First-principles data

When CsRbMgPb (space group No. 40) is calculated with HSE, the calculated direct band gap is 0.371 eV. We ran HSE on Cd3Hg2ZnTe6 (space group No. 8) (biaxially strained by +3% in the (001) plane) and found that its calculated direct band gap is 0.711 eV. We ran HSE on B2AsSb (space group No. 39) and found that its calculated direct band gap is 1.512 eV. We ran DD-RSH-CAM on Bi2Te2ICl (space group No. 156) and found that its calculated direct band gap is 1.565 eV. We ran GW (G0W0@r2SCAN) on Mg8TiSi3O16 (space group Pm) and found that its calculated direct band gap is 7.955 eV. We ran M08-SO on zinc blende BeTe (-2.4% uniaxial strain parallel to [110]) and found that its calculated direct band gap is 6.271 eV. As measured, unstrained BeTe (F-43m) has a smallest direct gap of 4.2 eV. We ran B3PW91 on C4H9N5 (space group No. 15) (under biaxial strain of -1.5% in the (001) plane, other dimensions fixed) and found that its calculated direct band gap is 7.270 eV. When stannite-type Cu2ZnSiTe4 (-1.5% uniaxial strain parallel to [110]) is calculated with DFT-LDA (remark: doubtful: the gap is so narrow that the bands may be crossed or inverted), the calculated direct band gap is 0.171 eV. Measurements on unstrained Cu2ZnSiTe4 (tetragonal, I-42m) find a band gap of 1.47 eV. We ran M06-HF on wolframite-type ScTaO4 (-2.4% uniaxial strain parallel to [010]) and found that its calculated direct band gap is 12.86 eV. When CaMgCu2P2 (space group No. 164) is calculated with HSE12s (remark: doubtful), the calculated direct band gap is 1.558 eV. We ran GLLB-SC on SnI3Br (space group Pmn21) and found that its calculated direct band gap is 3.377 eV. We ran HSE on Cd6ZrO8 (space group Fm-3m) (at 2 GPa) and found that its calculated direct band gap is 1.601 eV. We ran HSE on Rb2PdS2 (space group Cmc21) and found that its calculated direct band gap is 2.769 eV. We ran HSE03 on Na3TaF8 (space group No. 15) (at a pressure of 4 GPa) and found that its calculated direct band gap is 6.916 eV. When Cu4Sb4Se3STe4 (space group No. 6) (biaxially strained by -3% in the (001) plane) is calculated with r2SCANh, the calculated direct band gap is 1.094 eV. We ran HSE on Sr2Si3O8 (space group C2/m) and found that its calculated direct band gap is 5.894 eV and its median photon energy hν for optical transitions is 14.33 eV. We ran HSE on K2CeAg2S4 (space group No. 12) (-4.5% uniaxial strain parallel to [001]) (remark: doubtful: the pseudopotential, basis or grid may have caused an error) and found that its calculated direct band gap is 1.652 eV. When CuAgAsO3 (space group No. 7) is calculated with GW (G0W0@r2SCAN), the calculated direct band gap is 1.793 eV. We ran LC-ωPBE on LuAlTa2N4O2 (space group No. 42) and found that its calculated direct band gap is 5.101 eV and its median photon energy hν for optical transitions is 11.15 eV. We ran PBE0 on PbGe2Si5 (space group No. 25) and found that its calculated direct band gap is 1.365 eV. We ran DD-RSH-CAM on Ga4AlInN6 (space group No. 146) and found that its calculated direct band gap is 3.307 eV. We ran r²SCAN on In2PbS5 (space group No. 1) (at the lattice parameters of In2SnS5) and found that its calculated direct band gap is 1.100 eV. When ZnI2 (space group No. 166) is calculated with r2SCAN+D3(BJ), the calculated direct band gap is 2.519 eV. When ZnI2 (I41/acd) is measured, the band gap is 4.75 eV. When In5AgSeS7 (space group R3m) (on the lattice of Sc5AgSeS7) is calculated with r²SCAN, the calculated direct band gap is 0.675 eV.